Simulation summary

crystal  theory  remark  E(dissociated, chemisorbed) − E(free gas + sheet) [eV]
one H2 molecule on free-standing monolayer 1H-MoS2 with two neighbouring S vacancies in the upper face  HSE06-D3(BJ) on r2SCAN+rVV10 geometries  r2SCAN+rVV10 missed its lab check on the few such cases measured; one such state, which may not be the lowest  -1.13